According to r2SCAN, ordered Ga0.2Al0.8As0.4P0.6 (I-4m2) has a formation energy of -0.66 eV per atom.

At the r²SCANh level, Zn2Be3SeTe4 (R3m) shows a computed energy band gap of 2.28 eV.

According to PBEsol, kotulskite (PdTe) (P63/mmc) (+2.4% uniaxial strain along [1-100], other dimensions held) (remark: without LO-TO splitting) has a top zone-centre optical mode of 183 1/cm.

At the rev-vdW-DF2 level, CuIrAg4 (I422) shows a cell volume per atom of 16.9 Å3/atom.

According to r2SCAN, PbGe3O8 (R-3) (remark: doubtful: the cell and its end members may not have kept one structure) has a formation energy referenced to the Pa-3 phases of PbO2 and GeO2 of -24.88 meV per atom.

Experimentally, Cu (Fm-3m) has a resistivity of 1.724 μΩ cm (293 K, drawn) and an electron–phonon coupling constant of 0.13 (tunnelling). Experimentally, Cu (cubic, Fm-3m) has a resistivity of 1.68 μΩ cm (293 K). According to PBEsol, 4H-Cu (P63/mmc) has a basal-plane resistivity due to electron-phonon scattering at 300 K of 1.987 micro-ohm cm, a phonon-limited resistivity along the c axis at 300 K of 1.885 micro-ohm cm, an EPC constant λ of 0.134 and an electronic mean free path ℓ at 300 K of 36.53 nm.

At the PBEsol level, Ta2VCo2Mo (C2/m) shows a computed energy band gap of 0.00 eV.

According to HSE06, Ag4Mg2EuSr5 (I4/mmm) has a N(E) within ~0.4 eV of EF of 0.695 states/eV per atom, a spin polarization near the Fermi level of 2.08 % and a largest on-site spin moment of 7.079 μ_B.

At the r2SCAN level, MgCdO2 (R3m) (at 2 GPa) shows a computed energy band gap of 1.23 eV.

According to r2SCAN, In2Al2P3Sb (Cm) has a computed energy band gap of 1.11 eV.

According to PET-MAD-S 1.6 (machine-learned potential), ScGeTe (P4/nmm) has a cell volume per atom of 22.2 Å3/atom.

At the vdW-DF3-opt2 level, ZnHgTi2O6 (R3) shows a reciprocal of the direction-averaged inverse hole effective mass of 1.480 mₑ and a highest Γ-point phonon frequency of the simulation cell of 668.8 1/cm.

According to r2SCAN, Sn2Cu (I4/mcm) has a formation energy of 0.16 eV per atom.

At the r2SCAN level, Nb2Si3C5 (R3m) (remark: without LO-TO splitting) shows a top zone-centre optical mode of 850 1/cm.

At the r2SCAN level, Ag4CaP2 (Cmmm) (-1.6% biaxial strain in the (001) plane) shows a longest Ag–neighbour distance in the first coordination sphere of 2.935 angstrom and a (001) out-of-plane strain of 1.638 %.

According to PBEsol, Zn3V (P6_3/mmc) has an incompressibility of 127 GPa.